DFT results

At the hybrid DFT (HSE06) level, magnesium replacing silver in SrScAgTe3 in P21/m (on 1 of 4 sublattice sites) shows a calculated largest gap near E_F of 1.185 eV and a calculated E_LUMO − E_HOMO of 0.000 eV.

At the SevenNet-0 (machine-learned potential) level, a neutral I-on-Au antisite in Ba2AuO2I in R-3m (24-atom cell, from the pure elements) shows a formation enthalpy of -0.38 eV.

At the HISS level, a (11-20)-oriented surface of KMnVF6 in P312 (5.5 Å thin film) shows a total magnetic moment per atom of 0.78 Bohr magnetons per atom.

According to DFT (LDA), a (100)-oriented surface of BaMgAu2Zn in I-4m2 (8.7 Å thin film) (remark: doubtful: it includes the strain energy of another functional's geometry) has a surface formation energy of 1.13 J/m².

According to BEEF-vdW, a neutral Co-on-Sn antisite in CoPt9Sn2 in P4/mmm (24-atom cell) (remark: not the ground state) has a N(E) within ~0.4 eV of E_F of 0.971 states/eV per atom, an electron spin polarization in an energy window around E_F of -29.79 % and a largest local magnetic moment (spin contribution) of 2.189 Bohr magnetons.

According to hybrid DFT (HSE06), a neutral Si vacancy (next to 4 Si) in Si4Ge3Sn in Amm2 (32-atom cell) has a calculated E_LUMO − E_HOMO of 0.000 eV.

At the DFT (r2SCAN) level, the (100) surface of LaSnO in P4/nmm (10.1 Å film) shows a calculated band gap of 0.00 eV.

At the SOGGA level, a (11-20)-oriented surface of Pt2NiAgAl6 in P3m1 (4.2 Å thin film) (remark: doubtful) shows a N(E) within ~0.2 eV of E_F of 0.490 states/eV per atom.